Simulation summary

At the r2SCAN+U ΔSCF level, rhombohedral B3 Lu1 O9 Sr3 (space group R-3, no. 148) (site: Lu2) shows a Stokes shift energy of trivalent cerium of 0.29 eV. According to DFT (r2SCAN), tetragonal N1 O4 Sr4 Y1 (space group I4/m, no. 87) has a calculated direct band gap of 2.04 eV. At the an optimally tuned hybrid with spin-orbit coupling level, Be2SnGeP4 (space group P2221) shows a calculated energy band gap of 1.59 eV. According to DFT (r2SCAN), the tetragonal Fe4 P2 Y1(1 0 0) surface (space group P4$_{2}$/mnm, no. 136) has a surface energy of 1.90 J/m². According to DFT (r2SCAN), tetragonal ordered Li$_{2}$Te$_{0.5}$Se$_{0.25}$S$_{0.25}$ (space group I4/mmm, no. 139) has a net magnetic moment μ of 0.00 μ_B/atom. At the r2SCAN+rVV10 level, marcasite-type iron diselenide (space group Pnnm, no. 58) shows a shear modulus of elasticity of 105 GPa and an E of 248 GPa. According to r2SCAN+rVV10, interstitial Cu in monoclinic Hg4 Li8 Pb1 Sn3 Te16 (space group Pm, no. 6) (remark: with one Li atom pushed out of its site, may include the filling of a band) has an E$_{bind}$ (single Cu interstitial) of -0.12 eV. According to DFT (r2SCAN), hexagonal Mg2 Na3 Nb1 O6 (space group P6$_{3}$22, no. 182) has a net magnetic moment μ of 0.00 μ_B/atom. According to r2SCAN+U, EuAg7Mn7InF48 (space group P1) (remark: the magnetic order is undecided) has a net magnetic moment μ of 0.31 μ_B/atom. At the DFT (r2SCAN) level, orthorhombic Ge4 Sc2 Ti3 (space group Pnma, no. 62) shows a D$_{calc}$ of 5.58 g/cm^3, a signed distance to the hull of all other phases (positive above) of -46 meV per atom, an E$_{coh}$ per atom of 5.04 eV/atom and an electronic DOS g(E$_{F}$) of 0.48 per eV per atom. At the hybrid DFT (HSE06) level, ScSbO4 (space group P21/c) shows a calculated direct band gap of 4.14 eV and a calculated electronic band gap E$_{g}$ with SOC included of 4.15 eV. According to DFT (r2SCAN), L12 uranium trialuminide has a shear modulus of elasticity of 69 GPa and an E of 164 GPa. At the DFT (r2SCAN) level, the rhombohedral Cr1 N2 Ti1(10-14) surface (space group R-3m, no. 166) shows a workfunction of 3.22 eV. At the the study of adsorption in HSE06 (starting from r2SCAN's structures) level, the monoclinic Au4 Ir1 Pd11 Sb4 Sn12(1 0 0) surface (space group Cm, no. 8) (remark: on one of two sides that nearly tie) shows a sulfur adsorption energy calculated with the HSE06 hybrid functional of -0.29 eV and a HSE06 adsorption energy difference ΔE_H* − ΔE_S* of -0.14 eV. According to DFT (r2SCAN), orthorhombic Bi1 Li1 Mg1 Mo1 O6 (space group Pnma, no. 62) has a B$_{0}$ of 55 GPa. According to DFT (r2SCAN), a neutral Gd vacancy in triclinic Gd4 O23 Y12 (space group P1, no. 1) has a net moment change per monovacancy (ΔM$_{vac}$) of 6 Bohr magnetons.